Crystal; Symmetry; Functional; Result; experiment
BeRu2V; Fm-3m; r2SCAN; "density 8.98 g/cm3; cohesive energy per atom 5.67 eV atom⁻¹; electronic DOS g(EF) 0.768 per eV per atom"; -
monoclinic gallium(III) sulfide; Cc; r2SCAN; "density 3.56 g/cm3; decomposition energy (negative if stable) -32 meV/atom; cohesive energy per atom 3.70 eV atom⁻¹"; density 3.6 g/cm³, cohesive energy 3.92 eV per atom (heats of formation)
CdNbOF5·4H2O; P21; r2SCAN+U+rVV10; "density 3.15 g/cm3; decomposition energy (negative if stable) -2 meV/atom"; -
praseodymium orthotantalate; P21/c; r2SCAN+rVV10; "density 8.02 g/cm3; decomposition energy (negative if stable) 13 meV/atom"; -